Computed values

Rb₃Mn₂Br₇ (100) surface [I4/mmm], 7.9 Å film / hybrid DFT (HSE06) (remark: not the ground state) / valence band maximum below the vacuum level: 5.58 eV
strontium trisulfide (100) surface [P4̄2₁m], 16.6 Å film / DFT (PBEsol) / valence band maximum below the vacuum level: 5.29 eV
Cs₂SnBrI₃ (100) surface [Immm], 5.8 Å film / r²SCAN+D3(BJ) / valence band maximum below the vacuum level: 4.72 eV
SrAg2SeTe [P3m1], (11-20) surface, 4.5 Å film / DFT (r2SCAN) / valence band maximum below the vacuum level: 4.74 eV